Calculated properties

compound & symmetry & case & method & result \\
\hline
monoclinic Ge$_{6}$SeTe$_{5}$ & Cm & - & r²SCAN & volume per atom 27.3 A^3/atom \\
HfZrSeS3O2 & - & sheet, +2% biaxial strain in its plane & GGA-PBEsol & direction-averaged hole mass m$_{h}$ (harmonic mean) 0.399 m₀; strain-induced change in total energy 7.002 meV/atom; average in-plane stress (tensile positive) 2.486 N/m \\
Hf2Ti3B2C3 & Cm & +1% biaxial strain in the (010) plane, other dimensions held & GGA-PBE & density of electronic states g(E) within roughly 0.2 eV on either side of the Fermi level 0.314 states/eV per atom; strain-induced change in total energy 3.310 meV/atom; direction-averaged in-plane stress σ$_{ip}$ (positive for tension) 5.067 GPa \\
Sn$_{3}$SSe$_{5}$ & - & isolated sheet & LAK & direction-averaged hole mass m$_{h}$ (harmonic mean) 0.436 m₀ \\